DFT results

Compound, Space group, Functional, Dissimilarity of the filled ruthenium d states to those of palladium [eV]
Ru3 Sc1 Sn2, #164, r2SCAN meta-GGA, 0.39